Computed values

| formula | system | method | remark | shortest bond length Si-Si [Å] | longest bond length Si-Si [Å] | bond length Si-N (to the adsorbate) [Å] |
|---|---|---|---|---|---|---|
| Si(100)-(2×1), with one F on each dimer atom | surface Si atom (bonded to 3 Si, and to N of the adsorbate; 1.4 Å below the adsorbate-free surface's top heavy atom; one of 2 alike) beside reacted Zr(NMe2)4 (split into C4H12F2N2Zr (with F2 from the slab, with no bond to the surface) and 2 × C2H6N (on Si)), coverage 0.85 per nm² | r2SCAN+rVV10 | other products may be lower | 2.37 | 2.44 | 1.78 |